Simulation summary

* TbNi4Au (F-43m, No. 216): r2SCAN meta-GGA (remark: metallic, and in good metals electrons carry most of the heat) B/G 2.29, v$_{l}$ 4.65 km s⁻¹, transverse speed of sound 2.44 km s⁻¹, average elastic wave velocity v$_{m}$ 2.73 km s⁻¹, Debye temperature (Θ$_{D}$) 339 K, amorphous limit of the lattice thermal conductivity 0.92 W m-1 K-1